DFT results

With r2SCAN, we obtain for monoclinic Cs2S3Si(110) surface (#12) a surface energy per unit area of 0.19 J/m^2.

With r2SCAN, we obtain for cubic GeSc2Se4(311) surface (#227) a surface energy per unit area of 0.48 J/m^2.